Calculated properties

Crystal; Symmetry; System; Theory; Result
CsCrTe2; R-3m, no. 166; -; PBEsol+DMFT; calculated band gap E_g 0.58 eV
Li4Ba2SrCaBi4; C2/m, no. 12; -; r2SCAN+D3(BJ); hole effective mass m_h* harmonically averaged over directions 0.148 m_0
ordered Hf0.75Ti0.25C; Pmmm, no. 47; neutral Ti-on-Hf antisite (Ti_Hf) (site 2 of 2), cell size N_atoms = 32; optB88-vdW; D(E) averaged from about 0.4 eV below to about 0.4 eV above E_F 0.150 states/eV per atom
In3GaAl3As7; Imm2, no. 44; neutral vacancy on the Al sublattice (V_Al) (site 3 of 3), cell size N_atoms = 28; GGA-PBEsol; "mean outward displacement of first-shell atoms from the defect site -0.355 Å; maximum host-atom displacement 0.402 Å"